The (110) facet of RuNi₈ [I4/mmm, No. 139] (film thickness 10.5 Å) was studied in r2SCAN, where its magnetic moment equals 0.9 Bohr magnetons per atom.

Within HSE06, the (101) surface of Ta4FeRh [P4/mcc] (5.9 Å film) is found to have an electron work function of 4.3 eV.

Sb₂STe₂ [P2/m, No. 10] was studied in rev-vdW-DF2, where its G_VRH equals 17.60 GPa, its Hill-averaged Young's modulus equals 43.87 GPa, its Γ-point frequency of the computational cell's topmost phonon branch equals 219.5 1/cm and its ν (Hill average) equals 0.246.

The (100) facet of CoCrAs₂ [Pmn2₁, No. 31] (film thickness 10.4 Å) was studied in HISS (remark: doubtful: it includes the strain energy of another functional's geometry), where its specific surface energy equals 1.2 J/m².

A neutral Au-on-Zn antisite in Zr₃PtNiAuZn₃ [P3, No. 143] (27 atoms per supercell) was studied in PBEsol, where its density of states within about 0.4 eV of the Fermi energy equals 0.618 states/eV per atom.

A two-dimensional (2D) nanosheet of CrS₂ [R3m, No. 160] (4 layers thick) was studied in HISS (remark: doubtful), where its ionisation energy equals 6.5 eV.

A Zn-on-Pt substitution in NbPtSi [Pnma, No. 62] (sublattice concentration 1/8) was studied in TASK, where its density of states within about 0.4 eV of the Fermi energy equals 0.428 states/eV per atom.

Within r2SCAN, a neutral Pd vacancy defect in ZrRhPdAu [Pmmm, No. 47] (vs. pure elements, 32 atoms/cell) is found to have a defect formation energy of 2.1 eV.

Within DD-r2SCANH, orthorhombic ZnSiN₂ is found to have a theoretical largest energy gap near the Fermi level of 5.542 eV and a theoretical energy of the lowest unoccupied state relative to the highest occupied state of 5.542 eV.

Ir substituting for Co in Hf5Co2Pt [Fmmm] (1 in 8) was studied in SevenNet-0 (machine-learned potential) (remark: doubtful), where its substitutional energy equals -1.0 eV.

Cd2Sn2PAs3 [C2] was studied in r2SCAN, where its bulk elastic modulus equals 58 GPa.

Within PET-MAD-S 1.6 (machine-learned potential), a B-on-C substitution (site 2 of 7) in Sn₂Si₆C₇Ge [Cm, No. 8] (sublattice concentration 1/14) is found to have a substitutional energy of 0.7 eV.

BaCuBSe3 [C2/m] was studied in vdW-DF, where its cell volume per atom equals 27 A^3/atom.

Hf₃ZrMo₄Si₄ [Pm, No. 6] was studied in AM05 (remark: doubtful: it includes the strain energy of another functional's geometry), where its alloy formation enthalpy from the Pnma parent compounds HfMoSi and ZrMoSi equals 0.452 meV per atom.

Within r2SCAN, the (110) facet of Heusler ScPd₂In (film thickness 9.2 Å) is found to have a mean NN distance of 2.724 Å, a slab thickness between the outermost nuclei of 7.162 Å and a shortest interatomic distance of 2.659 Å.

The (100) facet of Fe₄Pt₄Ni [I4/mmm, No. 139] (film thickness 12.1 Å) was studied in PBEsol, where its magnetic moment equals 1.5 Bohr magnetons per atom.